According to the study of adsorption in HSE06+D4 (starting from r2SCAN+rVV10's structures), the (100) surface plane of cobalt rhodium sulfide CoRh2S4 [#12] has an adsorption energy of H by HSE06+D4 of -1.07 eV, an adsorption energy of S by HSE06+D4 of -1.08 eV and an adsorption energy of H less that of S by HSE06+D4 of 0.01 eV.
According to DFT-r2SCAN, ZnSiAs2 [#115] has a density of 4.71 g/cm³ and a cohesive energy of 3.20 eV/atom. In experiments on ZnSiAs2 (chalcopyrite, I-42d), the density is 4.7 g/cm³.
At the DFT-r2SCAN level, La2As3S [P21/m] shows a net moment of 0.00 μB per atom.
At the DFT-r2SCAN level, the (130) surface plane of niobium vanadium sulfide Nb2VS4 [#58] shows a surface energy of 1.21 J/m².
According to HSE06 with spin-orbit coupling, Al4Sb3As [#31] has a calculated band gap of 1.52 eV.
According to DFT-r2SCAN, the (010) surface plane of Pd-Pt-Al compound Pd2Pt3Al2 [#72] has a surface energy of 1.76 J/m².
According to DFT-HSE06, GaPHCl [#164] has a calculated least direct gap of 2.88 eV and a calculated band gap with spin-orbit coupling of 2.84 eV.
According to r2SCAN+rVV10, the (101) surface plane of cesium gold hydride Cs2AuH2 [#11] has a surface energy of 0.22 J/m².
At the the study of a defect (r2SCAN+rVV10, against HSE06's band edges) level, the In_Sn defect in tin iridium bromide SnIrBr5 [#4] shows a defect's formation energy in mid-gap, under the growth that favours it of 1.21 eV.
According to HSE06+D3, the silver manganese tungsten oxide Ag2MnWO6 [#163] has a calculated band gap of 2.74 eV.
At the r2SCAN+rVV10 level, CaMgZr12O26 [R-3] shows a volume of 11.6 Å³ per atom.
According to HSE06+TS (on r2SCAN+rVV10's structures), ReBeON2H [#6] (scheme: MBD-FI, parts: layers) has an exfoliation energy in HSE06+TS of 119.0 meV/Å².
According to r2SCAN+U+rVV10, the calcium copper oxide CaCu4O5 [#59] has an energy of formation of -1.26 eV per atom.
According to DFT-r2SCAN, the (001) surface of Rb3Sc8S12 [P2/m] has a work function of 1.05 eV.
According to DFT-HSE06, Ac4O5S [P-3m1] has a calculated least direct gap of 4.33 eV and a calculated band gap with spin-orbit coupling of 4.23 eV.
At the DFT-r2SCAN level, Al6Na8HSi6O26F [#1] shows a density of 2.38 g/cm³, an energy above competing phases of 17 meV/atom and a cohesive energy of 5.62 eV/atom.